Simulation summary

triclinic CdMg2O6S [#2] by r2SCAN shifted to the HSE06 gap -> optical absorption edge at 1 μm⁻¹ (direct transitions only) 4.80 eV, calculated E_onset − Eg 0.10 eV, optical absorption edge at 10 μm⁻¹ (direct transitions only) 5.92 eV, α_dir(589 nm) 0.00 per μm, maximum theoretical PV efficiency for a 0.5-micrometer-thick absorber (direct absorption only) 0.0 %
triclinic C14H10CdN6S2 [#2] by r2SCAN+rVV10 -> convex hull distance ΔE_hull 279 meV/atom, cohesive energy 5.01 eV per atom, D_calc 1.93 g/cc
cubic GaIrMgPt [#216] by DFT (r2SCAN) -> CIE L* 77, a* 0.00, b* coordinate in CIELAB colour space 8, CIE 1976 a,b chroma 8
triclinic C16H18Cl2N2OZn [#2] by r2SCAN+rVV10 -> enthalpy of formation -0.20 eV per atom
orthorhombic ordered Hf0.125Zr0.625Ti0.25 [#71] by DFT (r2SCAN) -> electric field gradient (EFG) Vzz at hafnium nuclei -3.82 ×10²¹ V/m², EFG asymmetry parameter η at the Hf site 0.29, absolute value of the nuclear quadrupole coupling constant of hafnium 312 MHz, highest pure quadrupole resonance frequency of hafnium 66.2 MHz, electric field gradient (EFG) Vzz at titanium nuclei -1.14 ×10²¹ V/m², EFG asymmetry parameter η at the Ti site 0.33
hexagonal N2SSc4Sn [#187] by DFT (r2SCAN) -> unscreened free-carrier plasma energy ħω_p 3.46 eV, smallest principal Drude plasma energy ħω_p 1.04 eV, lowest plasmon energy 14.56 eV, solar absorptance of an opaque sample 50 %, visible light transmittance of a 10 nm film 39 %, spectral width of the indefinite-permittivity range 0.00 eV
tetragonal CrRhTaTi [#99] by DFT (r2SCAN) (remark: metallic, and in good metals electrons carry most of the heat) -> Pugh's ductility index (B/G) 3.07, longitudinal sound velocity vL 5.36 km s⁻¹, sound velocity vT (shear mode) 2.56 km s⁻¹, Debye-averaged speed of sound 2.88 km s⁻¹, Debye temperature 350 K, minimum lattice thermal conductivity κ_min 0.97 W/(m·K)
Hf3Fe2In [P4/mmm] by DFT (r2SCAN) -> mean atomic volume 17.9 Å^3/atom